First-principles data

Q: What does DFT-r2SCAN give for orthorhombic Ba2Rh5Ga4 in Fmmm, orthorhombic?
A: The nearest-neighbour bond length d(Rh–Ga) is 2.45 Å and the nearest-neighbour bond length d(Ba–Rh) is 3.43 Å.

Task: estimate the DFT-r2SCAN result for tetragonal Ba2LaNb5O15 in P4/mbm, tetragonal.
Answer: nearest-neighbour bond length d(Nb–O) 1.95 Å, nearest-neighbour bond length d(La–O) 2.71 Å and nearest-neighbour bond length d(Ba–O) 2.79 Å

Task: estimate the r2SCAN+U result for Mg2MnO3 in Immm.
Answer: nearest-neighbour bond length d(Mg–O) 2.08 Å and nearest-neighbour bond length d(Mn–O) 2.15 Å

Task: estimate the DFT-r2SCAN result for trigonal LiZnAcF6 in P312, trigonal.
Answer: nearest-neighbour bond length d(Li–F) 2.02 Å, nearest-neighbour bond length d(Zn–F) 2.02 Å and nearest-neighbour bond length d(Ac–F) 2.44 Å

Task: estimate the DFT-r2SCAN result for orthorhombic ScNiRh in Imma, orthorhombic.
Answer: Ni–Ni nearest-neighbor distance 2.40 Å, nearest-neighbour bond length d(Ni–Rh) 2.50 Å and nearest-neighbour bond length d(Sc–Rh) 2.86 Å

Q: What does r2SCAN+rVV10 give for rhombohedral Y8CTe3S3 in R-3m, rhombohedral?
A: The nearest-neighbour bond length d(Y–C) is 2.51 Å, the nearest-neighbour bond length d(Y–S) is 2.69 Å and the nearest-neighbour bond length d(Y–Te) is 3.06 Å.

Task: estimate the r2SCAN+rVV10 result for orthorhombic GdTeAt in Pmmn, orthorhombic.
Answer: nearest-neighbour bond length d(Gd–Te) 3.08 Å and nearest-neighbour bond length d(Gd–At) 3.15 Å

Q: What does DFT-r2SCAN give for monoclinic La2Pd6As in C2/m, monoclinic?
A: The nearest-neighbour bond length d(Pd–As) is 2.50 Å and the nearest-neighbour bond length d(La–Pd) is 2.97 Å.

Task: estimate the DFT-r2SCAN result for Co5Si in Cmmm.
Answer: nearest-neighbour bond length d(Co–Si) 2.37 Å and Co–Co nearest-neighbor distance 2.38 Å

Q: What does DFT-r2SCAN give for monoclinic Na2Pd(SeO3)2 in C2/m, monoclinic?
A: The nearest-neighbour bond length d(Se–O) is 1.65 Å, the nearest-neighbour bond length d(Pd–O) is 2.02 Å and the nearest-neighbour bond length d(Na–O) is 2.28 Å.

Task: estimate the DFT-r2SCAN result for cubic LiFePt6 in Fm-3m, cubic.
Answer: nearest-neighbour bond length d(Fe–Pt) 2.73 Å and nearest-neighbour bond length d(Li–Pt) 2.73 Å

Task: estimate the DFT-r2SCAN result for monoclinic VCrAl in C2/m, monoclinic.
Answer: nearest-neighbour bond length d(V–Cr) 2.58 Å and nearest-neighbour bond length d(Cr–Al) 2.64 Å

Task: estimate the DFT-r2SCAN result for hexagonal Ti4C2SbAs in P-6m2, hexagonal.
Answer: nearest-neighbour bond length d(Ti–C) 2.15 Å, nearest-neighbour bond length d(Ti–As) 2.61 Å and nearest-neighbour bond length d(Ti–Sb) 2.89 Å

Task: estimate the DFT-r2SCAN result for orthorhombic Ni2Au2In in Imma, orthorhombic.
Answer: nearest-neighbour bond length d(Ni–Au) 2.61 Å and nearest-neighbour bond length d(Ni–In) 2.65 Å

Q: What does DFT-r2SCAN give for monoclinic LiLaS2 in P21/c, monoclinic?
A: The nearest-neighbour bond length d(Li–S) is 2.35 Å and the nearest-neighbour bond length d(La–S) is 2.89 Å.

Q: What does r2SCAN+rVV10 give for monoclinic Rb3Pu2HfS6 in C2/m, monoclinic?
A: The nearest-neighbour bond length d(Hf–S) is 2.60 Å, the nearest-neighbour bond length d(Pu–S) is 2.82 Å and the nearest-neighbour bond length d(Rb–S) is 3.24 Å.

Task: estimate the r2SCAN+rVV10 result for orthorhombic Sr3Ca4Bi4 in Immm, orthorhombic.
Answer: nearest-neighbour bond length d(Ca–Bi) 3.10 Å, nearest-neighbour bond length d(Sr–Bi) 3.58 Å and Sr–Sr nearest-neighbor distance 3.60 Å

Task: estimate the DFT-r2SCAN result for monoclinic La8Ag2Al in C2/m, monoclinic.
Answer: nearest-neighbour bond length d(La–Ag) 2.99 Å and nearest-neighbour bond length d(La–Al) 3.26 Å

Q: What does DFT-r2SCAN give for rhombohedral Sc6OsO12 in R-3, rhombohedral?
A: The nearest-neighbour bond length d(Os–O) is 1.92 Å and the nearest-neighbour bond length d(Sc–O) is 2.03 Å.

Q: What does DFT-r2SCAN give for rhombohedral Ni3Rh3Se8 in R-3m, rhombohedral?
A: The nearest-neighbour bond length d(Ni–Se) is 2.29 Å and the nearest-neighbour bond length d(Rh–Se) is 2.47 Å.

Task: estimate the r2SCAN+rVV10 result for InSb2Te4 in Cmcm.
Answer: nearest-neighbour bond length d(In–Te) 2.95 Å and nearest-neighbour bond length d(Sb–Te) 3.02 Å

Q: What does DFT-r2SCAN give for tetragonal Cs3AmF8 in I4/mmm, tetragonal?
A: The nearest-neighbour bond length d(Am–F) is 2.19 Å and the nearest-neighbour bond length d(Cs–F) is 3.00 Å.

Task: estimate the r2SCAN+rVV10 result for YScSe3 in C2.
Answer: nearest-neighbour bond length d(Sc–Se) 2.69 Å and nearest-neighbour bond length d(Y–Se) 2.80 Å

Task: estimate the DFT-r2SCAN result for tetragonal Ti5Nb2Au in I4/mmm, tetragonal.
Answer: nearest-neighbour bond length d(Ti–Au) 2.81 Å, nearest-neighbour bond length d(Ti–Nb) 2.81 Å and Ti–Ti nearest-neighbor distance 2.81 Å